DFT-r2SCAN predicts that IrSbS [Pca21] has a distance to the next valence band of 0.00 eV.